Simulation summary

Task: estimate the r2SCAN result for TlAgAl2Si2O8 [R3].
Answer: volume 17.9 Å³/atom